Calculated properties

transition-state theory on HSE06-D3(BJ)//r²SCAN+rVV10 run on amorphous Al2O3 with 7.2 OH per nm², reaction [C2H3O2]* + MoF6 → F* + [C2H3O2]MoF5* at a full inhibitor layer of acetic acid (bound by AcOH + OH* → C2H3O2* + H2O; 5.4 per nm²), 1.11 nm² cell, gas at 10 Pa (remark: not checked against measurements; from a constrained structure, not a true saddle; one patch of a glass that a learned potential made; the constraint may raise the top; the reference layer relaxed to a lower form; the slab has a lower form; with estimated vibrations) finished: log10 of the rate constant of the reaction from the adsorbed state in s⁻¹ (400 °C) = -6.6
transition-state theory on HSE06-D3(BJ)//r²SCAN+rVV10 run on a-Si3N4 (F: 4.3 nm⁻², NH: 4.3 nm⁻²), reaction HfCl4 → HfCl3* + Cl* (opening one of the surface's Si-N bonds), lateral cell area 1.16 nm², under 10 Pa of gas (remark: r2SCAN+rVV10 missed its lab check on sticking probabilities; its edge-sharing tetrahedra may be unusually reactive; one patch of a glass that a learned potential made; the saddle covers only part of the step; the slab has a lower form; with estimated vibrations) finished: log10 of the rate constant of the reaction from the adsorbed state in s⁻¹ (250 °C) = -0.1
transition-state theory on ωB97M-V//r²SCAN+rVV10 run on hydroxylated m-ZrO2(-111) with 4.5 bridging OH/nm², reaction Ru(tmm)(CO)3 → Ru(tmm)(CO)2* + CO (Ru(tmm)(CO)3 = tricarbonyl(trimethylenemethane)ruthenium) at a full inhibitor layer of butylphosphonic acid (bound by BuPO3H2 + OH* → PC4H10O3* + H2O; 4.5 per nm²), lateral cell area 1.33 nm², under 10 Pa of gas (remark: not checked against measurements; a surface atom is drawn up, over an unknown barrier; from a constrained structure, not a true saddle; the reference layer relaxed to a lower form; with estimated vibrations) finished: log10 of the rate constant of the reaction from the adsorbed state in s⁻¹ (250 °C) = -68.0
transition-state theory on optB88-vdW//r²SCAN+rVV10 run on methylated amorphous SiO2 with 2.8 Si-CH3/nm² and 1.4 OH/nm² (model of SiOCH), reaction O-H* + Ru(tmm)(CO)3 → O-Ru(CO)3(tmm·H)* (Ru(tmm)(CO)3 = tricarbonyl(trimethylenemethane)ruthenium) at a full inhibitor layer of tris(dimethylamino)(methyl)silane (bound by SiMe(NMe2)3 + H* → SiC5H15N2* + C2H7N; 0.7 per nm²), lateral cell area 1.45 nm², under 10 Pa of gas (remark: not checked against measurements; one patch of a glass that a learned potential made; the slab may have a lower form; with estimated vibrations) finished: log10 of the rate constant of the reaction from the adsorbed state in s⁻¹ (250 °C) = -3.6
transition-state theory on HSE06-D3(BJ)//r²SCAN+rVV10 run on non-crystalline HfO2 with 6.7 surface OH groups per square nanometer, reaction Hf(NMe2)4 → HfC8H24N4(H)* (in which the surface's O-H bond parts, with what it took from the surface in brackets; Hf(NMe2)4 = tetrakis(dimethylamido)hafnium) at a full inhibitor layer of 3-hexyne (bound by hexyne + H* → C6H11*; 2.5 per nm²), less one molecule per cell,, lateral cell area 1.19 nm², under 10 Pa of gas (remark: not checked against measurements; an unconfirmed saddle; one patch of a glass that a learned potential made; with estimated vibrations) finished: log10 of the rate constant of the reaction from the adsorbed state in s⁻¹ (250 °C) = 9.2
transition-state theory on optB88-vdW//r²SCAN+rVV10 run on pristine Ru(0001), reaction CCTBA → Co2(CO)6* + C6H10* (CCTBA = dicobalt hexacarbonyl tert-butylacetylene), lateral cell area 1.01 nm², under 10 Pa of gas (remark: r2SCAN+rVV10 missed its lab check on sticking probabilities; a higher saddle may lie on the way; crowded by its periodic images; the adsorbed molecule has a nearly broken bond; the saddle covers only part of the step; the saddle may be that of another motion; with estimated vibrations) finished: log10 of the rate constant of the reaction from the adsorbed state in s⁻¹ (250 °C) = 7.5
transition-state theory on optB88-vdW//r²SCAN+rVV10 run on bare W(110), reaction [S]* + Hf(OiPr)4 → OiPr* + [S]Hf(OiPr)3* (Hf(OiPr)4 = tetraisopropoxohafnium) at a full inhibitor layer of butanethiol (bound by BuSH → C4H9* + S* + ½ H2; 2.7 per nm²), 1.48 nm² cell, gas at 10 Pa (remark: not checked against measurements; an unconfirmed saddle; its electronic state is in doubt; with estimated vibrations) finished: log10 of the rate constant of the reaction from the adsorbed state in s⁻¹ (250 °C) = 2.5
transition-state theory on rev-vdW-DF2//r²SCAN+rVV10 run on disordered RuO2 layer on Ru(0001), with 3.8 OH per nm² (a model of ruthenium's native oxide), reaction BuPO3H2 → O2P(OH)Bu* + H* (by O-H scission; BuPO3H2 = butylphosphonic acid), lateral cell area 1.57 nm², under 10 Pa of gas (remark: this method missed its lab check on sticking probabilities; a lower path may exist; a lower, reacted state exists; a structure isn't fully relaxed; its electronic state is in doubt; one patch of a glass that a learned potential made) finished: log10 of the rate constant of the reaction from the adsorbed state in s⁻¹ (250 °C) = 11.2
transition-state theory on optB88-vdW//r²SCAN+rVV10 run on pristine Mo(110), reaction Mo(NMe2)4 → Mo(NMe2)3* + NMe2* (Mo(NMe2)4 = tetrakis(dimethylamido)molybdenum) at a full inhibitor layer of (dimethylamino)trimethylsilane (bound by SiMe3(NMe2) → SiC5H14N* + ½ H2; 2.0 per nm²), lateral cell area 1.54 nm², under 10 Pa of gas (remark: not checked against measurements; a structure isn't fully relaxed; from a constrained structure, not a true saddle; the inhibitors move aside, over an unknown barrier; the top may be a constrained point on the way into the layer; with estimated vibrations) finished: log10 of the rate constant of the reaction from the adsorbed state in s⁻¹ (250 °C) = -24.8
transition-state theory on HSE06-D3(BJ)//r²SCAN+rVV10 run on H-terminated Si(100)-(2×1), one H per surface dimer atom, reaction Si-H* + HfCl4 → Si-Cl* + HfHCl3 at a full inhibitor layer of butylphosphonic acid (bound by BuPO3H2 + H* → PC4H10O3* + H2; 5.1 per nm²), less one molecule per cell,, lateral cell area 1.18 nm², under 10 Pa of gas (remark: not checked against measurements; with estimated vibrations) finished: log10 of the rate constant of the reaction from the adsorbed state in s⁻¹ (250 °C) = -3.3
transition-state theory on optB88-vdW//r²SCAN+rVV10 run on pristine Pt(111), reaction Hf(MeCp)2Me2 → C14H19Hf* + H* (by C-H scission; Hf(MeCp)2Me2 = dimethylbis(methylcyclopentadienyl)hafnium), lateral cell area 1.07 nm², under 10 Pa of gas (remark: r2SCAN+rVV10 missed its lab check on sticking probabilities; a lower path may exist; a lower, reacted state exists; its electronic state is in doubt; with estimated vibrations) finished: log10 of the rate constant of the reaction from the adsorbed state in s⁻¹ (250 °C) = 8.7
transition-state theory on HSE06-D3(BJ)//r²SCAN+rVV10 run on model native oxide of Mo: a-MoO3, 4.1 OH nm⁻², reaction MoO2Cl2 → MoO2Cl* + Cl*, lateral cell area 1.46 nm², under 10 Pa of gas (remark: r2SCAN+rVV10 missed its lab check on sticking probabilities; a lower path may exist; from a constrained structure, not a true saddle; one patch of a glass that a learned potential made; with estimated vibrations) finished: log10 of the rate constant of the reaction from the adsorbed state in s⁻¹ (250 °C) = 7.9